First-principles data

- ordered In0.5Al0.5S (Pnma): DFT-LDA ΔH_f -0.8 eV atom⁻¹
- NbRhAl2 (P4/mmm): r²SCAN-L ΔH_f -0.7 eV atom⁻¹
- Mn2CuMoO6 (R3): optB88-vdW (remark: doubtful: it includes the strain energy of another functional's geometry) ΔH_f -1.7 eV atom⁻¹
- LiSe5S3 (P1): BEEF-vdW ΔH_f -0.1 eV atom⁻¹
- AgCuAl2 (R3m): PET-OMat-S (machine-learned potential) ΔH_f -0.1 eV atom⁻¹
- TaSi (P-6m2): HSE06 hybrid DFT ΔH_f -0.3 eV atom⁻¹
- TaW3Rh2 (Cmmm): r²SCAN+rVV10 (remark: doubtful: it includes the strain energy of another functional's geometry) ΔH_f -0.1 eV atom⁻¹
- AlB3P2As2 (Cmm2): LAK ΔH_f -0.1 eV atom⁻¹
- Au3TaS3Te (R3m): LDA+SOC (remark: doubtful: it includes the strain energy of another functional's geometry) ΔH_f -0.3 eV atom⁻¹
- potassium oxide (P42/mnm): r2SCAN meta-GGA ΔH_f -1.1 eV atom⁻¹ [observed: K2O (anti-fluorite, Fm-3m): formation enthalpy -86.4 kcal/mol, or -1.25 eV/atom (298 K)]
- Rh2PdGa (I4/mmm): PET-MAD-S 1.6 (machine-learned potential) ΔH_f -0.3 eV atom⁻¹
- Ca4AsSeSCl (I-4m2): r2SCAN meta-GGA ΔH_f -2.2 eV atom⁻¹
- CaPbCdO2Cl2 (Cm): r²SCAN+rVV10 ΔH_f -2.0 eV atom⁻¹
- Re3Ru5 (P-6m2): r2SCAN meta-GGA ΔH_f -0.1 eV atom⁻¹
- K2BaS2 (I4/mmm): DFT (PBEsol) ΔH_f -1.2 eV atom⁻¹
- MgGa2TiO6 (R3): MACE-MPA-0 (machine-learned potential) ΔH_f -2.5 eV atom⁻¹
- Mo2InC (R3m): r2SCAN meta-GGA ΔH_f 0.0 eV atom⁻¹
- Au2P2TeSe3 (P1): r2SCAN meta-GGA (remark: doubtful: it includes the strain energy of another functional's geometry) ΔH_f 0.0 eV atom⁻¹
- Y3Sc2GaN6 (P4/mmm): r²SCAN+SOC ΔH_f -1.6 eV atom⁻¹
- V2Ni3Pd (Pmm2): DFT-LDA (remark: doubtful: it includes the strain energy of another functional's geometry) ΔH_f -0.3 eV atom⁻¹
- YScCu (P4/nmm): r²SCAN+D3(BJ) ΔH_f -0.2 eV atom⁻¹
- Os6AlSi (P4/mmm): PET-OMat-S (machine-learned potential) ΔH_f 0.3 eV atom⁻¹
- MgZn2Al2O6 (R3m): SevenNet-l3i5 (machine-learned potential) ΔH_f -2.3 eV atom⁻¹
- CdZn2S2Se (I-4m2): r2SCAN meta-GGA ΔH_f -0.9 eV atom⁻¹